OsNiBa₂O₆ (Fm3̄m, #225)
functional: HSE06 hybrid DFT
calculated bandgap: 0.82 eV

NASICON-type NaHf₂As₃O₁₂, Hf antisite on the Na site
functional: r2SCAN with HSE06 band edges
E_ZPL (hole capture, initial charge +2): 3.15 eV

Ir₂HfSc₂ (P3̄m1, #164)
functional: r2SCAN meta-GGA
main component Vzz of the EFG tensor at Hf: 24.5 ×10²¹ V/m²

HgCu₂O₄ (I4₁/a, #88), La incorporated on the Hg sublattice, Δμ from equilibrium with the host's decomposition products
functional: r2SCAN with HSE06 band edges
remark: further charges may be stable
ΔHf (EF = E_VBM + Eg/2): -0.63 eV

AlSrF₆ (Fm3̄m, #225)
functional: r2SCAN meta-GGA
magnon stiffness: 263 meV Å²
exchange stiffness A: 0.71 pJ/m

NiHg₂Cs₂Br₈ (C2/m, #12)
functional: r2SCAN+U+rVV10
per-atom electron population of the occupied Cs(5p) states: 6.0
band center ε_5p − E_VBM of occupied Cs states: -6.77 eV
per-atom electron population of the occupied Hg(5d) states: 9.9
band center ε_5d − E_VBM of occupied Hg states: -6.12 eV
per-atom electron population of the occupied Ni(3d) states: 8.3
band center ε_3d − E_VBM of occupied Ni states: -3.74 eV

AgYSr (I4mm, #107)
functional: r2SCAN meta-GGA
electronic DOS g(EF): 0.64 per eV per atom
unrenormalized Sommerfeld coefficient γ0: 4.56 mJ/(mol K²)

Zn₄B₆O₁₃ (I4̄3m, #217), Ge incorporated on the B sublattice, growth conditions most conducive to defect formation
functional: r2SCAN with HSE06 band edges
ΔHf (EF = E_VBM + Eg/2): 0.84 eV

ordered MgTe₀.₈S₀.₂ (P3m1, #156)
functional: r2SCAN+rVV10 and r2SCAN
electron polaron coupling constant α: 1.01
binding energy of the electron polaron: 38 meV
electron polaron effective mass: 0.57 m_e

Ba5Bi2O2 (P4/mmm)
functional: r2SCAN + spin-orbit coupling
remark: The undoped crystal's own electrons and holes change the coefficient by 10 μV/K or more up to 10¹⁸ per cm³ at 300 K, up to 10¹⁹ at 600 K and up to 10¹⁹ at 900 K, and the second set's often at heavier doping and lower temperature too. Those values hang on the gap, and on giving electrons and holes the same relaxation time. r2SCAN usually makes a gap too narrow. HSE06 gives these bands a gap of 0.16 eV
S (undoped, 300 K): 7 μV K⁻¹

Pb2ZrTiO6 (R3m), interstitial W
functional: r2SCAN with HSE06 band edges
remark: further charges may be stable
charge-state transition level (+2/0) referenced to the VBM: 2.83 eV
charge-state transition level (+2/0) under the CBM: 1.06 eV
charge-state transition level (0/−1) referenced to the VBM: 3.20 eV
charge-state transition level (0/−1) under the CBM: 0.69 eV
charge-state transition level (−1/−2) referenced to the VBM: 3.44 eV
charge-state transition level (−1/−2) under the CBM: 0.45 eV

Pt(111) on a LiAlO₂(100) substrate
functional: r2SCAN+rVV10
remark: this method failed a lab check: a work of adhesion's change between two substrates
ideal work of separation: 1.07 J/m2
interfacial work of adhesion (bounded above by 2γ of the metal): 1.07 J/m2